Relaxed structures from a DFT study of Co on C's site at the 90° Shockley partial in C (Fd-3m)

They can include metastable forms and reference structures, such as a clean host or a free molecule. Learned potentials proposed many of the starting structures, and made any amorphous part.

The defect in the dipole's cell (C575Co, charge -1), relaxed in r2SCAN:
576
Lattice="12.3639 -12.4029 0.0097 13.8274 12.4029 -0.0127 0 0 10.0687" pbc="T T T"
C 12.919 -10.569 0.015
C 14.332 -10.035 0.017
C 9.897 -8.534 0.01
C 14.274 -8.491 0.013
C 11.353 -7.998 0.012
C 15.699 -7.958 0.01
C 6.914 -6.467 0.012
C 11.334 -6.444 0.01
C 15.689 -6.431 0.009
C 8.389 -5.932 0.004
C 12.796 -5.926 0.011
C 17.131 -5.923 0.002
C 12.819 -4.38 0.011
C 17.152 -4.402 0.01
C 14.287 -3.869 0.011
C 18.599 -3.916 0.02
C 5.401 -3.848 0.004
C 9.895 -3.845 0.008
C 18.647 -2.386 0.036
C 9.959 -2.289 0.011
C 14.358 -2.327 0.012
C 2.361 -1.813 0.015
C 11.478 -1.79 0.011
C 15.828 -1.824 0.011
C 15.96 -0.277 0.013
C 2.196 -0.245 0.032
C 11.628 -0.245 0.021
C 17.468 0.207 -0.001
C 0.708 0.264 0.014
C 4.98 0.319 0.046
C 13.113 0.26 0.012
C 22.331 1.733 -0.003
C 13.251 1.806 0.011
C 17.661 1.754 0.009
C 4.832 1.895 0.007
C 8.996 1.929 0.019
C 19.218 2.24 0.035
C 14.739 2.316 0.01
C 23.785 2.316 -0.001
C 10.43 2.376 0.008
C 19.245 3.824 0.026
C 10.485 3.9 0.005
C 14.813 3.861 0.008
C 20.743 4.343 0.006
C 11.933 4.393 0.004
C 16.296 4.369 0.009
C 11.956 5.923 0.001
C 16.316 5.925 0.004
C 7.638 5.951 -0.005
C 9.081 6.439 0.004
C 13.401 6.439 0
C 17.786 6.447 0.005
C 9.079 7.95 0.013
C 13.386 7.98 -0.003
C 17.767 8.011 -0.002
C 10.51 8.455 -0.005
C 14.823 8.506 -0.003
C 14.759 10.053 -0.004
C 11.863 10.537 -0.012
C 20.082 -1.916 0.105
C 8.774 0.447 0.176
C 20.464 -0.403 0.659
C 7.272 0.458 0.844
C 21.925 -0.448 1.147
C 6.945 1.945 1.139
C 7.661 -3.815 1.235
C 7.674 -2.233 1.205
C 24.748 0.24 1.247
C 8.325 2.475 1.249
C 5.48 4.462 1.231
C 12.598 10.029 1.248
C 10.741 -10.592 1.265
C 12.168 -10.053 1.27
C 12.102 -8.507 1.269
C 16.423 -8.467 1.262
C 9.139 -8.033 1.269
C 13.54 -7.982 1.27
C 9.124 -6.455 1.265
C 13.523 -6.439 1.269
C 17.842 -6.435 1.255
C 19.286 -5.953 1.264
C 6.176 -5.939 1.271
C 10.599 -5.929 1.269
C 14.97 -5.923 1.268
C 19.294 -4.453 1.274
C 10.616 -4.368 1.269
C 14.993 -4.388 1.269
C 6.168 -4.347 1.26
C 20.726 -3.967 1.304
C 12.102 -3.861 1.271
C 16.445 -3.889 1.268
C 20.731 -2.467 1.337
C 16.506 -2.352 1.27
C 3.131 -2.319 1.274
C 12.171 -2.314 1.273
C 22.134 -1.956 1.265
C 17.955 -1.874 1.281
C 4.59 -1.76 1.283
C 13.66 -1.807 1.271
C 9.263 -1.741 1.252
C 13.786 -0.261 1.273
C 18.079 -0.317 1.273
C 4.436 -0.197 1.343
C 9.515 -0.191 1.314
C 15.268 0.244 1.266
C 2.892 0.294 1.304
C 10.972 0.281 1.287
C 19.882 1.707 1.349
C 11.1 1.83 1.272
C 15.434 1.79 1.271
C 2.71 1.857 1.268
C 21.518 2.204 1.268
C 12.563 2.328 1.27
C 16.959 2.289 1.274
C 4.098 2.406 1.26
C 17.02 3.845 1.271
C 21.483 3.809 1.261
C 12.635 3.87 1.265
C 8.345 3.96 1.257
C 9.785 4.424 1.26
C 14.1 4.38 1.264
C 18.517 4.352 1.28
C 9.801 5.934 1.262
C 14.125 5.925 1.261
C 18.527 5.93 1.268
C 11.24 6.435 1.26
C 15.585 6.444 1.261
C 11.23 7.958 1.257
C 15.566 7.996 1.258
C 12.653 8.489 1.254
C 17.021 8.53 1.258
C 14.007 10.566 1.253
C 13.858 12.137 1.253
C 19.529 0.158 1.566
C 7.37 -0.158 2.318
C 22.534 0.187 2.445
C 6.204 2.472 2.436
C 12.923 -10.569 2.53
C 14.334 -10.034 2.534
C 9.901 -8.531 2.525
C 14.274 -8.493 2.529
C 11.356 -7.997 2.527
C 15.698 -7.966 2.525
C 6.915 -6.465 2.528
C 11.336 -6.444 2.527
C 15.686 -6.44 2.525
C 8.389 -5.926 2.521
C 12.796 -5.926 2.528
C 17.123 -5.936 2.519
C 12.818 -4.381 2.528
C 17.138 -4.426 2.525
C 8.394 -4.341 2.513
C 18.577 -3.96 2.527
C 14.284 -3.872 2.528
C 5.432 -3.817 2.524
C 9.89 -3.838 2.528
C 18.593 -2.475 2.542
C 22.839 -2.42 2.521
C 9.943 -2.279 2.534
C 14.352 -2.33 2.528
C 5.391 -2.219 2.515
C 2.354 -1.815 2.528
C 11.47 -1.787 2.537
C 15.815 -1.832 2.527
C 7.02 -1.698 2.452
C 15.934 -0.281 2.523
C 24.056 -0.295 2.485
C 2.191 -0.245 2.538
C 17.392 0.188 2.507
C 0.715 0.264 2.521
C 13.109 0.261 2.541
C 13.25 1.807 2.531
C 22.34 1.754 2.498
C 4.807 1.944 2.526
C 8.965 1.878 2.518
C 14.739 2.316 2.528
C 23.795 2.317 2.507
C 10.415 2.352 2.526
C 10.477 3.888 2.52
C 14.813 3.862 2.525
C 6.201 3.968 2.472
C 20.75 4.347 2.525
C 11.929 4.386 2.521
C 16.298 4.372 2.525
C 7.631 4.454 2.508
C 11.955 5.918 2.518
C 16.318 5.93 2.521
C 7.639 5.953 2.517
C 9.084 6.432 2.524
C 13.4 6.436 2.518
C 17.793 6.457 2.521
C 9.084 7.936 2.534
C 13.385 7.978 2.513
C 17.777 8.03 2.516
C 10.509 8.457 2.519
C 14.821 8.504 2.514
C 14.757 10.05 2.511
C 11.861 10.54 2.504
C 19.972 -1.946 2.644
C 11.618 -0.243 2.553
C 8.821 0.317 2.556
C 17.647 1.746 2.552
C 19.241 2.251 2.587
C 19.253 3.825 2.555
C 5.029 0.447 2.698
C 19.616 -0.453 2.986
C 6.52 0.454 3.377
C 18.129 -0.447 3.652
C 21.969 -0.326 3.718
C 6.848 1.934 3.671
C 10.74 -10.593 3.781
C 12.169 -10.055 3.787
C 12.102 -8.508 3.787
C 16.421 -8.463 3.789
C 9.155 -8.012 3.786
C 13.539 -7.983 3.788
C 9.133 -6.446 3.782
C 13.521 -6.442 3.787
C 17.843 -6.437 3.775
C 19.286 -5.95 3.785
C 6.176 -5.939 3.786
C 10.603 -5.924 3.785
C 14.967 -5.927 3.785
C 6.169 -4.35 3.78
C 10.62 -4.367 3.785
C 14.988 -4.396 3.787
C 19.294 -4.449 3.791
C 20.733 -3.97 3.802
C 12.104 -3.861 3.787
C 16.435 -3.903 3.785
C 7.657 -3.816 3.771
C 20.724 -2.467 3.826
C 16.486 -2.378 3.788
C 3.121 -2.328 3.781
C 12.175 -2.315 3.79
C 7.666 -2.23 3.753
C 17.917 -1.934 3.777
C 22.103 -1.905 3.764
C 4.559 -1.761 3.779
C 13.664 -1.807 3.788
C 9.224 -1.741 3.812
C 13.796 -0.261 3.793
C 4.287 -0.19 3.841
C 15.278 0.245 3.784
C 24.746 0.242 3.752
C 2.842 0.288 3.806
C 10.922 0.287 3.824
C 20.127 1.732 3.848
C 11.09 1.83 3.792
C 15.434 1.792 3.788
C 2.706 1.86 3.786
C 12.561 2.326 3.787
C 16.951 2.293 3.787
C 21.584 2.289 3.787
C 4.098 2.421 3.787
C 8.29 2.394 3.76
C 17.019 3.848 3.785
C 21.522 3.846 3.78
C 8.328 3.922 3.766
C 12.634 3.869 3.782
C 9.776 4.402 3.776
C 14.1 4.379 3.781
C 18.517 4.36 3.792
C 5.483 4.456 3.752
C 9.797 5.918 3.777
C 14.125 5.924 3.777
C 18.526 5.934 3.782
C 11.239 6.425 3.774
C 15.584 6.442 3.777
C 11.232 7.949 3.77
C 15.565 7.994 3.773
C 12.655 8.487 3.769
C 17.016 8.527 3.773
C 12.601 10.031 3.764
C 14.011 10.566 3.767
C 13.866 12.137 3.76
C 9.368 -0.195 3.861
C 20.521 0.172 3.948
C 6.428 -0.177 4.832
C 9.906 -8.528 5.047
C 14.274 -8.492 5.048
C 11.357 -7.995 5.047
C 15.698 -7.959 5.045
C 6.917 -6.463 5.046
C 11.337 -6.442 5.046
C 15.687 -6.433 5.044
C 8.391 -5.929 5.039
C 12.797 -5.925 5.046
C 17.129 -5.927 5.037
C 8.399 -4.35 5.029
C 12.819 -4.379 5.047
C 17.148 -4.408 5.043
C 14.286 -3.871 5.046
C 5.401 -3.846 5.038
C 9.896 -3.844 5.043
C 22.841 -2.432 5.017
C 5.343 -2.291 5.029
C 9.96 -2.289 5.046
C 14.355 -2.327 5.047
C 2.362 -1.813 5.049
C 11.478 -1.79 5.047
C 15.825 -1.83 5.042
C 6.796 -1.724 4.964
C 15.984 -0.284 5.018
C 24.096 -0.293 5.008
C 17.518 0.196 4.985
C 22.648 0.181 4.971
C 0.712 0.264 5.049
C 13.116 0.26 5.049
C 17.683 1.746 5.018
C 13.252 1.806 5.047
C 22.366 1.754 5.037
C 4.832 1.894 5.042
C 14.74 2.315 5.044
C 23.804 2.324 5.038
C 10.429 2.375 5.043
C 6.205 2.451 4.968
C 19.259 3.824 5.043
C 10.486 3.898 5.039
C 14.813 3.86 5.041
C 6.196 3.957 5.001
C 20.752 4.349 5.038
C 7.63 4.443 5.023
C 11.933 4.392 5.038
C 16.297 4.369 5.041
C 7.639 5.945 5.029
C 11.957 5.921 5.035
C 16.316 5.926 5.038
C 9.086 6.423 5.034
C 13.402 6.438 5.034
C 17.785 6.451 5.037
C 9.087 7.923 5.037
C 13.387 7.979 5.03
C 17.766 8.014 5.032
C 10.511 8.45 5.02
C 14.824 8.506 5.032
C 14.761 10.052 5.03
C 11.866 10.536 5.015
C 12.921 -10.569 5.05
C 14.333 -10.035 5.052
C 18.595 -3.927 5.05
C 18.634 -2.401 5.055
C 20.085 -1.956 5.102
C 2.198 -0.245 5.067
C 11.629 -0.245 5.058
C 4.98 0.318 5.081
C 8.996 1.929 5.054
C 19.253 2.243 5.055
C 8.774 0.446 5.211
C 20.406 -0.467 5.313
C 7.272 0.458 5.879
C 21.917 -0.466 6.109
C 7.674 -2.233 6.24
C 6.944 1.945 6.174
C 10.743 -10.593 6.304
C 12.169 -10.053 6.308
C 12.103 -8.507 6.306
C 16.423 -8.467 6.297
C 9.141 -8.033 6.305
C 13.541 -7.981 6.306
C 9.125 -6.454 6.301
C 13.524 -6.439 6.304
C 17.842 -6.436 6.29
C 19.284 -5.954 6.299
C 6.176 -5.937 6.304
C 10.599 -5.929 6.305
C 14.971 -5.921 6.303
C 19.296 -4.455 6.305
C 10.617 -4.367 6.304
C 14.995 -4.386 6.304
C 6.169 -4.347 6.294
C 20.739 -4 6.311
C 12.104 -3.86 6.306
C 16.448 -3.886 6.302
C 7.661 -3.814 6.27
C 20.749 -2.53 6.313
C 3.131 -2.319 6.309
C 12.173 -2.313 6.309
C 16.51 -2.348 6.302
C 22.135 -1.963 6.268
C 17.96 -1.868 6.302
C 4.59 -1.76 6.318
C 13.667 -1.805 6.307
C 9.263 -1.741 6.287
C 13.802 -0.261 6.304
C 18.095 -0.318 6.277
C 9.515 -0.191 6.35
C 15.304 0.246 6.295
C 19.559 0.156 6.307
C 24.747 0.24 6.277
C 2.892 0.294 6.339
C 10.973 0.281 6.323
C 19.895 1.707 6.333
C 11.101 1.83 6.307
C 15.447 1.788 6.298
C 2.71 1.857 6.304
C 21.525 2.204 6.299
C 12.565 2.328 6.305
C 16.97 2.283 6.298
C 4.098 2.406 6.295
C 8.325 2.475 6.284
C 17.025 3.842 6.296
C 21.487 3.811 6.295
C 12.635 3.87 6.299
C 8.345 3.96 6.292
C 9.785 4.422 6.296
C 14.101 4.38 6.298
C 18.52 4.355 6.302
C 5.48 4.461 6.266
C 9.803 5.931 6.297
C 14.125 5.924 6.295
C 18.527 5.932 6.294
C 11.241 6.434 6.292
C 15.585 6.443 6.295
C 11.231 7.956 6.287
C 15.566 7.996 6.292
C 12.654 8.488 6.286
C 17.02 8.53 6.293
C 12.598 10.029 6.28
C 14.007 10.566 6.285
C 13.858 12.137 6.285
C 4.436 -0.197 6.378
C 7.37 -0.158 7.353
C 8.394 -4.342 7.547
C 22.843 -2.426 7.545
C 20.053 -1.983 7.541
C 7.02 -1.698 7.487
C 19.97 -0.525 7.47
C 24.049 -0.299 7.507
C 22.51 0.17 7.492
C 22.314 1.734 7.542
C 23.782 2.309 7.546
C 6.204 2.472 7.471
C 6.201 3.969 7.507
C 7.631 4.456 7.543
C 13.384 7.978 7.548
C 17.777 8.028 7.549
C 10.51 8.456 7.546
C 14.821 8.504 7.548
C 14.755 10.05 7.545
C 11.86 10.539 7.532
C 12.921 -10.569 7.566
C 14.333 -10.033 7.569
C 9.895 -8.537 7.562
C 14.275 -8.492 7.564
C 11.353 -8 7.563
C 15.7 -7.964 7.56
C 6.914 -6.467 7.561
C 11.334 -6.445 7.562
C 15.689 -6.435 7.56
C 8.387 -5.927 7.556
C 12.797 -5.926 7.563
C 17.128 -5.928 7.554
C 12.821 -4.379 7.563
C 17.146 -4.412 7.56
C 14.29 -3.868 7.563
C 18.586 -3.935 7.563
C 5.432 -3.818 7.558
C 9.89 -3.838 7.563
C 18.618 -2.428 7.563
C 9.943 -2.279 7.568
C 14.363 -2.325 7.564
C 5.391 -2.219 7.55
C 2.353 -1.815 7.562
C 11.472 -1.786 7.571
C 15.836 -1.822 7.564
C 15.972 -0.274 7.561
C 2.189 -0.245 7.572
C 11.623 -0.243 7.586
C 17.463 0.209 7.572
C 0.711 0.264 7.555
C 8.822 0.317 7.59
C 13.12 0.262 7.573
C 13.256 1.806 7.563
C 17.661 1.757 7.576
C 4.807 1.944 7.561
C 8.965 1.878 7.553
C 14.746 2.314 7.56
C 19.221 2.26 7.594
C 10.415 2.352 7.561
C 19.245 3.829 7.565
C 10.477 3.889 7.556
C 14.816 3.86 7.557
C 20.745 4.344 7.556
C 11.93 4.386 7.556
C 16.3 4.369 7.557
C 11.954 5.919 7.552
C 16.319 5.928 7.553
C 7.639 5.956 7.552
C 9.084 6.434 7.56
C 13.4 6.437 7.552
C 17.793 6.454 7.554
C 9.086 7.936 7.564
C 5.029 0.447 7.733
C 6.52 0.455 8.411
C 6.848 1.934 8.705
C 10.73 -10.597 8.816
C 12.163 -10.056 8.822
C 12.099 -8.509 8.822
C 16.422 -8.461 8.823
C 9.144 -8.021 8.821
C 13.539 -7.983 8.822
C 9.129 -6.45 8.817
C 13.523 -6.44 8.821
C 17.845 -6.432 8.809
C 6.175 -5.942 8.82
C 10.601 -5.926 8.819
C 14.97 -5.923 8.82
C 19.286 -5.941 8.819
C 6.168 -4.352 8.814
C 10.619 -4.368 8.819
C 14.995 -4.388 8.821
C 19.296 -4.434 8.827
C 12.105 -3.861 8.821
C 16.447 -3.888 8.821
C 20.729 -3.949 8.837
C 7.656 -3.817 8.805
C 16.514 -2.357 8.825
C 20.738 -2.437 8.844
C 3.12 -2.329 8.815
C 12.177 -2.315 8.823
C 7.666 -2.231 8.788
C 17.966 -1.873 8.833
C 22.131 -1.918 8.802
C 4.558 -1.761 8.813
C 13.669 -1.805 8.822
C 9.224 -1.742 8.846
C 18.111 -0.359 8.834
C 21.996 -0.396 8.784
C 13.803 -0.259 8.825
C 15.289 0.248 8.821
C 24.733 0.239 8.788
C 2.841 0.288 8.84
C 11.092 1.831 8.825
C 15.438 1.793 8.822
C 20.01 1.785 8.847
C 2.706 1.861 8.821
C 12.563 2.326 8.82
C 16.952 2.294 8.824
C 21.528 2.253 8.817
C 4.098 2.422 8.821
C 8.29 2.395 8.794
C 17.018 3.847 8.82
C 21.505 3.832 8.813
C 8.328 3.924 8.801
C 12.635 3.869 8.816
C 9.775 4.406 8.812
C 14.101 4.379 8.815
C 18.514 4.353 8.825
C 5.484 4.46 8.786
C 9.795 5.925 8.814
C 14.125 5.923 8.811
C 18.526 5.929 8.816
C 11.238 6.429 8.81
C 15.584 6.441 8.811
C 11.229 7.953 8.806
C 15.564 7.993 8.807
C 12.653 8.488 8.804
C 17.016 8.525 8.807
C 12.597 10.031 8.799
C 14.008 10.566 8.802
C 13.859 12.137 8.795
C 4.287 -0.19 8.875
C 9.369 -0.195 8.895
C 10.924 0.288 8.856
Co 20.119 -0.038 9.011
C 6.428 -0.177 9.865
C 6.796 -1.724 9.998
C 22.625 0.164 10.023
C 6.206 2.452 10.002
C 6.197 3.959 10.035
C 8.398 -4.352 10.063
C 22.84 -2.436 10.067
C 5.343 -2.291 10.063
C 24.089 -0.293 10.053
C 7.63 4.447 10.056
